At the DFT (PBEsol) level, tetragonal Sc2InAlN4 [P4mm, no. 99] ((001)-plane biaxial strain: +1.5%) shows a strain energy of 5.206 meV atom⁻¹ and an average in-plane stress (tensile positive) of 5.108 GPa.
At the hybrid DFT (HSE06) level, trigonal LaScNi2Ga2 [P-3m1, no. 164] shows a formation energy of -0.64 eV atom⁻¹.
At the r²SCAN+D3(BJ) level, orthorhombic AuC2N3 [Cmcm, no. 63] ((001)-plane biaxial strain: -2.4%) (remark: without LO-TO splitting) shows a highest optical phonon frequency at Γ of 2440 1/cm.
At the DFT (r2SCAN) level, AgTlSe [Pnma] (-2.4% biaxial strain in the (010) plane) shows a lowest zone-centre optic mode frequency (negative when imaginary) of 22.07 1/cm.
According to DFT (r2SCAN), orthorhombic hafnium monosilicide (HfSi) [Cmcm, no. 63] has a formation energy of -0.85 eV atom⁻¹. In the lab, HfSi (Pnma) shows a formation enthalpy of -0.737 eV/atom (298 K, listed as formation energy).
According to DFT (PBEsol), Na5NCl2 [R-3m] has a lowest zone-centre optic mode frequency (negative when imaginary) of 78.02 1/cm.
According to DFT (PBEsol), CdInPd3Si [R3m] has a density of states within about 0.4 eV of the Fermi energy of 0.416 states/eV per atom and a highest zone-center phonon frequency of the computed cell of 414.2 1/cm.
At the DFT (r2SCAN) level, rhombohedral CsRhSe2 [R-3m, no. 166] shows a lowest zone-centre optic mode frequency (negative when imaginary) of 59.30 1/cm, an orientation-averaged phonon thermal conductivity at room temperature of 3.932 W/mK, a lattice thermal conductivity κ⊥ (normal to c) at room temperature of 4.805 W/mK, a c-axis component of the lattice thermal conductivity tensor at room temperature of 2.186 W/mK and an isotropic average of the lattice thermal conductivity tensor at room temperature in the absence of isotopic disorder of 3.970 W/mK.
At the DFT (r2SCAN) level, cubic TiFeNiAl [F-43m, no. 216] ((001)-plane biaxial strain: +4.5%) shows a lowest zone-centre optic mode frequency (negative when imaginary) of 184.8 1/cm.
According to DFT (PBEsol), Co2SnGe2 [P-3m1] (on the lattice of Co2GaGe2) has a phonon contribution to the basal-plane electrical resistivity at room temperature of 30.37 μΩ cm, a c-axis electron-phonon resistivity at room temperature of 36.23 μΩ cm, a dimensionless electron–phonon coupling λel-ph of 0.275 and a mean free path of electrons at room temperature of 7.572 nm.
At the DFT-LDA level, TaPtAl [F-43m] (-3.6% uniaxial strain along [110]) shows a strain energy of 16.56 meV atom⁻¹ and a uniaxial normal stress (compression negative) of -7.867 GPa.
At the DFT-LDA level, trigonal HfZrPtS6 [P3m1, no. 156] shows a lowest zone-centre optic mode frequency (negative when imaginary) of 33.16 1/cm.
At the DFT (r2SCAN) level, orthorhombic InAl3P3As [Amm2, no. 38] (under 1 GPa) shows a lowest zone-centre optic mode frequency (negative when imaginary) of 60.85 1/cm, an orientation-averaged phonon thermal conductivity at room temperature of 31.98 W/mK and an isotropic average of the lattice thermal conductivity tensor at room temperature in the absence of isotopic disorder of 32.03 W/mK.
At the SevenNet-0 (machine-learned potential) level, monoclinic HfTi5Mo2Ga4 [C2/m, no. 12] shows a volume of 16.4 Å^3/atom.
According to PET-OMat-S (machine-learned potential), orthorhombic TiSi3C4 [Amm2, no. 38] ((001)-plane biaxial strain: -2%) has a volume of 11.0 Å^3/atom.
According to DFT (r2SCAN), monoclinic Fe9Ge [C2/m, no. 12] (under 5 GPa) has a volume of 11.5 Å^3/atom.